With r2SCAN+rVV10, we obtain for amorphous Sn29In28Al25Ga18 oxide (remark: a learned potential made the glass; this method failed its lab check; its conductivities tend to be low) a κ_AF at 600 K of 0.917 W m-1 K-1.
Calculations on amorphous Si34.3Al4.2Ba3.3O18N40.1 with r2SCAN+rVV10 (remark: a learned potential made the glass; this method failed its lab check; its conductivities tend to be low) yield a κ_AF at 100 K of 0.397 W m-1 K-1, a κ_AF at 150 K of 0.640 W m-1 K-1, a κ_AF at 200 K of 0.827 W m-1 K-1, a κ_AF at 250 K of 0.968 W m-1 K-1, a κ_AF at 400 K of 1.22 W m-1 K-1 and a κ_AF at 500 K of 1.30 W m-1 K-1.
With r2SCAN+rVV10, we obtain for amorphous Ge28Si24As8Se40 (remark: a learned potential made the glass; this method failed its lab check; its conductivities tend to be low) a κ_AF at 100 K of 0.177 W m-1 K-1, a κ_AF at 150 K of 0.193 W m-1 K-1, a κ_AF at 200 K of 0.200 W m-1 K-1, a κ_AF at 250 K of 0.204 W m-1 K-1, a κ_AF at 400 K of 0.209 W m-1 K-1 and a κ_AF at 500 K of 0.210 W m-1 K-1.
With r2SCAN+rVV10, we obtain for amorphous Al39.9Zr3.9O33.1N23 (remark: a learned potential made the glass; this method failed its lab check; its conductivities tend to be low) a κ_AF at 100 K of 0.527 W m-1 K-1, a κ_AF at 150 K of 0.848 W m-1 K-1, a κ_AF at 200 K of 1.09 W m-1 K-1, a κ_AF at 250 K of 1.27 W m-1 K-1, a κ_AF at 400 K of 1.58 W m-1 K-1 and a κ_AF at 500 K of 1.67 W m-1 K-1.